DFT results

| Compound | Case | Theory | Remark | Lower limit of the base-10 logarithm of the rate of uptake on TiN(100) relative to that on Si3N4 at 150 °C | Lower limit of the base-10 logarithm of the rate of uptake on TiN(100) relative to that on Si3N4 at 250 °C | Lower limit of the base-10 logarithm of the rate of uptake on TiN(100) relative to that on Si3N4 at 350 °C | Upper bound on log10(r_TiN(100)/r_Si3N4) at 150 °C | Upper bound on log10(r_TiN(100)/r_Si3N4) at 250 °C | Upper bound on log10(r_TiN(100)/r_Si3N4) at 350 °C |
|---|---|---|---|---|---|---|---|---|---|
| bare TiN(100) versus amorphous Si3N4 with 4.3 NH2 and 4.3 NH per nm² | initial uptake of tricarbonyl(trimethylenemethane)ruthenium after the inhibitor pyrrole (100 Pa; a layer with a one-molecule gap in each cell wherever it stays), precursor at 10 Pa | transition-state theory on rev-vdW-DF2//r2SCAN+rVV10 (no better than guessing on published processes) | this method missed its lab check on sticking probabilities; first steps on ideal surfaces, not a film's selectivity; one patch of a glass that a learned potential made; the limits are for a further step that takes 1 s or no time; the slab has a lower form; this approach missed its lab check on selectivity; uptake on Si3N4 is rough; uptake on TiN(100) is rough | -5.1 | -4.1 | -3.4 | 6.1 | 6.3 | 5.3 |